{"compound": "KReF5", "space_group": "C2/c", "method": "r2SCAN", "energy offset ΔE to the next same-spin valence band [eV]": 0.50}
{"compound": "LuPdCuCd", "space_group": "F-43m, #216", "method": "r2SCAN", "ε″ (interband, 3 eV)": 5.2, "ε″ (interband, 5 eV)": 7.1}